DFT results

When a nearest-neighbor Vac_O–Be_Ga pair in β-Ga2O3 [C2/m, No. 12] (charge -1, on the O site with 3 Ga at 1.84 to 1.94 Å and the Ga site with 6 O at 1.94 to 2.07 Å, atom: O with 1 Be at 1.61 Å and 3 Ga at 1.88 to 2.14 Å, 1.6 Å from the defect) is calculated with r²SCAN (remark: the vacancy's electrons may be shared out unevenly), the net Bader charge on O in the ground state is -1.44 e and the change in O Bader charge relative to the perfect crystal is -0.13 e.

When a nearest-neighbor Sc_Mg–Ga_Mg pair in B1 MgO (charge state 0) is calculated with r²SCAN, the 2-atom average of the O net atomic charge (Bader) at 1.8 Å from the defect center is -1.58 e, the 4-atom average of the Mg net atomic charge (Bader) at 2.6 Å from the defect center is 1.68 e, the 2-atom average of the O net atomic charge (Bader) at 2.6 Å from the defect center is -1.61 e, the 2-atom average of the O net atomic charge (Bader) at 2.7 Å from the defect center is -1.63 e, the 2-atom average of the O net atomic charge (Bader) at 3.3 Å from the defect center is -1.61 e and the 2-atom average of the O net atomic charge (Bader) at 3.4 Å from the defect center is -1.63 e.

We ran r2SCAN ΔSCF on r2SCAN+rVV10 geometries on a C atom (in C12H33HfN4; bonded to 3 H and C; C-C 1.53 Å; one of 3 alike) of reacted Hf(NEtMe)4 (turned into C12H33HfN4 (with H from the slab, on O)) on amorphous SiO2 with 4.1 OH groups/nm² (at a coverage of 0.69/nm²) (remark: not checked against measurements; one small patch, and a learned potential made the glass; the surface is metastable, as it has a lower form; other products may be lower) and found that its initial-state component of the C 1s core-level binding energy shift, referenced to C bonded to 3 H and C in isolated gas-phase Hf(NEtMe)4 is -0.03 eV.

When the elementary step Hf(NH)I3* + H* → Hf(NH)I2* + HI* on Hf/N-terminated HfN(100) is calculated with optB88-vdW//rev-vdW-DF2 (remark: the same calculation in rev-vdW-DF2 missed its lab check; freeing the products takes more than this barrier; a reactant or product has no intact minimum), the activation barrier from reactants adsorbed at infinite separation is 3.02 eV.

We ran RPBE//rev-vdW-DF2 on the reaction Ni(Me-amd)* → Ni(CH3NC(CH3)NCH2)* + H* on Al-terminated Ni2Al3(10-11) (Me-amd: N,N'-dimethylacetamidinate) (remark: the barrier may be too low, as DFT didn't follow the whole path) and found that its forward activation barrier from the adsorbed reactant is 0.74 eV.

We ran HSE06 (partly with r2SCAN force constants) + T-matrix and Boltzmann transport on Cd on C's site in 4H-SiC [P63mc] (4H polytype, hexagonal (h) C site, neutral, 2 unpaired electrons, 1e20 defects/cm³) (remark: the same calculation in r2SCAN missed its lab check; leaves out scattering by the defect's spin or reorientation; from a small supercell, whose images affect the defect strongly) and found that its average phonon-defect relaxation rate 1/τ at 2 THz, force-constant change only is 0.69 ns⁻¹, its average phonon-defect relaxation rate 1/τ at 3 THz, force-constant change only is 4.2 ns⁻¹, its average phonon-defect relaxation rate 1/τ at 4 THz, force-constant change only is 21 ns⁻¹, its average phonon-defect relaxation rate 1/τ at 6 THz, force-constant change only is 280 ns⁻¹, its average phonon-defect relaxation rate 1/τ at 8 THz, force-constant change only is 200 ns⁻¹ and its average phonon-defect relaxation rate 1/τ at 12 THz, force-constant change only is 150 ns⁻¹.

When a nearest-neighbor Vac_N–Ga_Al pair in w-AlN (Q = +2, S = 1/2, point group ~Cs) is calculated with r2SCAN on HSE06 geometries, the summed spin population Σρ(Al) is 0.46 electrons, the summed spin population Σρ(Ga) is 0.22 electrons and the summed spin population Σρ(N) is 0.32 electrons.

When Cl diffusion along the coincidence-site-lattice interface between Rh(111) and O-terminated α-quartz SiO2(0001) (surface cell ratio 13:4, misorientation 13.9°, ε1 = -1.5% and ε2 = -1.5% in SiO2) is calculated with RPBE (remark: the same calculation in r2SCAN missed its lab check; an idealized interface; metastable, as the host can rebuild around the defect), the Cl interstitial(cy) energy relative to the Cl ground-state configuration there is 1.03 eV.

We ran harmonic transition-state theory on optB88-vdW//rev-vdW-DF2 on the reaction CH3OH* → CH2OH* + H* on Ir(111) precovered with 3.9 CO per nm² (1.03 nm² cell) (remark: the same calculation in rev-vdW-DF2 missed its lab check on clean surfaces' barriers; any barrier to entering the layer is left out) and found that its log10 of the reactive sticking probability at 300 °C, assuming no blocking by the layer is -6.7.

We ran r²SCAN on an O vacancy with one H inside, in amorphous InWO (cation ratio In:W = 5:1) (In–H–In bridge in charge state +1, bonds of 1.88 and 1.97 Å, min. H···O separation 2.42 Å) (remark: a learned potential made the glass; this method's wavenumbers just missed their lab check) and found that its harmonic ν_max of H is 1378 cm⁻¹ and its H Bader charge is -0.43 e.

We ran PBE0-D3(BJ)/SMD//B3LYP-D4 on the aqueous oxidation of the Si-Si bond of SiF3-SiH2SiH3 (a cluster model of silicon) by HO2⁻ (3 further explicit waters, etchant at 1 mol/L, multistep oxidation) (remark: this method missed its lab check; the change with temperature is unreliable; another path, with a much lower barrier, may be taken instead) and found that its decadic logarithm of the Eyring–Polanyi rate per bond in s⁻¹ at 80 °C with etchant at 1 mol dm⁻³ is 3.5.

When atomic Cl adsorbed on Ni/Si-terminated NiSi(111) precovered with 1.3 iPr-amd per nm² (1.54 nm² cell, iPr-amd: N,N'-diisopropylacetamidinate) is calculated with rev-vdW-DF2, the net charge of the adsorbed species by Bader analysis is -0.75 e, the Δφ on adsorption is 0.12 eV and the upper end of the adsorbate's harmonic vibrational spectrum is 300 cm⁻¹.